DFT results

ωB97M-V//PBE0-D3(BJ) run on gas-phase reaction In(tfac) → In + tfac, tfac: trifluoroacetylacetonato (remark: not checked against measurements; spin-orbit coupling is treated only roughly) finished: bond dissociation enthalpy at 298 K = 385.4 kJ/mol, Gibbs energy of reaction at 298 K and 1 bar = 345 kJ/mol, Gibbs energy of reaction at 500 K and 1 bar = 317 kJ/mol, Gibbs energy of reaction at 700 K and 1 bar = 289 kJ/mol
PBE0-D3(BJ) run on gas-phase reaction HfCl3(NEtMe) → HfCl3 + NEtMe (remark: not checked against measurements) finished: bond dissociation enthalpy at 298 K = 389.4 kJ/mol, reaction entropy at 298 K and 1 bar = 182 J/(mol K)